Ba-substituted Pbca HfO2 (antipolar orthorhombic), Ba/(all cations) = 6.25%, compensating O vacancy site fraction = 3.12%, polar-phase (001) in-plane lattice, ε_∥ = +2%, this phase in its lowest-energy epitaxial orientation, single quasirandom Hf30Ba2O62 supercell / r²SCAN+rVV10 / Bader charge of Ba (average) 1.54 e / Bader charge of Hf (average) 2.72 e / Bader charge of O (average) -1.36 e
polar orthorhombic (Pca21) ZrO2 with Ba on 6.25% of the cation sites and compensating vacancies on 3.12% of the O sites, clamped to the polar phase's (001) plane at 0% biaxial strain, in its own lowest orientation, one quasi-random Zr30Ba2O62 cell / r²SCAN+rVV10 / Bader charge of Ba (average) 1.54 e / Bader charge of Zr (average) 2.68 e / Bader charge of O (average) -1.34 e